ordered BiI₂.₅Br₀.₅ in P1
functional: PBEsol+D3
average electron effective mass: 0.57 mₑ

(112̄0) CoNiPt₂ surface in R3̄m, 5.3 Å thin film
functional: DFT (r2SCAN)
average nearest-neighbor distance: 2.506 Å
extent of the slab's atomic coordinates along the surface normal: 3.976 Å
shortest interatomic distance: 2.452 Å